Computed values

Crystal  Space group  Method  E_form [eV atom⁻¹]  measured
CaCoO₈P₂  C2/m, #12  r²SCAN+U  -2.3  -
Be₂Cm₂GeO₇  P-42₁m, #113  r2SCAN  -3.0  -
K3YSb2Te6  C2/m  r²SCAN+rVV10  -1.0  -
InTe₄Tl₂U  P2/m, #10  r²SCAN+rVV10  -0.6  -
Fe₄RuTi₅  P4/mmm, #123  r2SCAN  -0.3  -
Ca₂Rb₂S₆U  C2/m, #12  r²SCAN+rVV10  -1.8  -
titanium diphosphide (TiP₂)  I4/mcm, #140  r2SCAN  -0.8  -
CuGeSr₂  P2₁/m, #11  r2SCAN  -0.4  -
Li3Tl2NiO6  C2/m  r²SCAN+U  -1.3  -
F₁₀Fr₄Pb₃  I4/mmm, #139  r2SCAN  -2.7  -
InO₂₄P₆Sb₃  Pc, #7  r2SCAN  -2.1  -
Br₈Ca₂NpRb  P2/m, #10  r²SCAN+rVV10  -2.1  -
AgCuGa₂Se₄  I-4, #82  r2SCAN  -0.5  -
Ca₂IrK₂O₆  C2/m, #12  r2SCAN  -2.0  -
arsenic trioxide (As₂O₃)  C2, #5  r²SCAN+rVV10  -1.3  As2O3 (phase not stated): formation enthalpy -656.8 kJ/mol
LiPmPtSn  F-43m  r2SCAN  -1.0  -